{"compound": "MoCrC2", "space_group": "No. 164", "system": "at the lattice parameters of MoVC2", "method": "PBE", "DOS within ~0.2 eV of E_F [states/eV per atom]": 0.512, "avg. Fermi velocity v_F [10⁵ m/s]": 2.704}
{"compound": "CuInTe2", "space_group": "P4/mmm", "method": "PBE", "DOS within ~0.2 eV of E_F [states/eV per atom]": 0.518, "avg. Fermi velocity v_F [10⁵ m/s]": 6.745, "G_VRH [GPa]": 25.68, "E_Hill [GPa]": 66.38, "E − E(P3m1) [meV per atom]": 190.7, "lab value": "CuInTe2 (chalcopyrite, I-42d): Young's modulus = 64 GPa (ultrasound)"}
{"compound": "Sc6GaC2Bi", "space_group": "No. 123", "system": "+3% uniaxial deformation along [001]", "method": "LDA", "DOS within ~0.2 eV of E_F [states/eV per atom]": 0.496, "E(ε) − E(0) [meV per atom]": 10.85, "σ (uniaxial, tension positive) [GPa]": 6.393}
{"compound": "NiAl2", "space_group": "No. 164", "system": "(0001) in-plane biaxial strain of +1.5%", "method": "AM05", "DOS within ~0.2 eV of E_F [states/eV per atom]": 0.430}